- Si(100)-(2×1), with one Cl on each dimer atom, reaction GeH4 → GeH3* + H* (opening one of the surface's Si-Si bonds), 1.18 nm² cell, gas at 10 Pa: transition-state theory on ωB97M-V//r2SCAN+rVV10 (remark: r2SCAN+rVV10 missed its lab check on sticking probabilities; an approximate top, which may be no true saddle; the product can fall back, so it assumes a further step that takes 1 s) log10 of the net rate per site in s⁻¹, ignoring competing reactions (150 °C) -24.4, log10 of the net rate per site in s⁻¹, ignoring competing reactions (250 °C) -19.3, log10 of the net rate per site in s⁻¹, ignoring competing reactions (350 °C) -15.8, log10 of the net rate per site in s⁻¹, ignoring competing reactions (450 °C) -13.9
- hydrogen interstitial (H_i) in amorphous Ga-Zn oxide with Ga:Zn = 1:5, model 3 (150 atoms/cell): DFT-r2SCAN (remark: a learned potential made the glass; not checked against measurements) mean energy over all O sites, relative to the most stable form found (charge +1) 0.73 eV, standard deviation of the energy over all O sites (charge +1) 0.38 eV